Simulation summary

DFT (PBEsol) gives rhombohedral barium hafnium sulfide [R-3c] a lowest optical phonon at the zone centre (negative if imaginary) of -27.66 cm⁻¹.
DFT (PBEsol) predicts that orthorhombic V<sub>5</sub>Ni [Cmmm] (pressure: 4.5 GPa) (remark: without LO-TO splitting) has a top optical phonon of 315 cm⁻¹.
PET-OMat-S (machine-learned potential) predicts that hexagonal LaRhGe [P-6m2] has an energy of formation of -0.9 eV per atom.
MS0 gives gamma-Si3N4 [Fd-3m] a calculated smallest direct gap of 4.174 eV. Measurements on Si3N4 (Fd-3m) find a band gap of 5.05 eV (γ, spinel, direct).
hybrid DFT (HSE06) gives CaIrRuGe2 [I-4m2] an energy of formation of -0.7 eV per atom.
DFT (r2SCAN) predicts that trigonal lutetium oxysulphide [P-3m1] has a volume of 15 Å³ per atom.
DFT (r2SCAN) gives MgNb2Ni3 [P4/mmm] (+0.8% biaxial strain in the (001) plane) (remark: without LO-TO splitting) a top optical phonon of 291 cm⁻¹.
DFT (r2SCAN) predicts that hexagonal Ni<sub>3</sub>InSn<sub>2</sub> [P6/mmm] ((0001) biaxial strain, ε = +3%) has a strain normal to the (0001) plane of -1.689 %.
DFT (PBEsol) gives cubic YScIrZn [F-43m] a resistivity at 300 K of 21 μΩ cm.
hybrid DFT (HSE06) gives rhombohedral MgCdSSe [R3m] ((0001) biaxial strain, ε = -2.25%) a calculated band gap of 2.3 eV.
DFT (r2SCAN) predicts that tetragonal CrNi<sub>3</sub>Zn<sub>2</sub> [P4/mmm] has an energy of formation of -0.1 eV per atom.
PET-OMat-S (machine-learned potential) predicts that orthorhombic ZrTi<sub>2</sub>Co<sub>6</sub>Sn<sub>3</sub> [Immm] has a volume of 15 Å³ per atom.
BLYP predicts that LaCoSi3 [Fmm2] has a density of states within about 0.4 eV of the Fermi level of 0.373 states/eV per atom.
DFT (r2SCAN) predicts that rhombohedral In<sub>4</sub>Ga<sub>3</sub>N<sub>3</sub>As<sub>4</sub> [R3m] has an energy of formation of -0.1 eV per atom.
hybrid DFT (HSE06) gives LuAlCO [P63mc] (on the lattice of ScAlCO) a calculated band gap of 2.2 eV.
sX-LDA gives tetragonal GeSi<sub>3</sub> [P-4m2] ((001) biaxial strain, ε = -1.5%) a calculated smallest direct gap of 0.931 eV.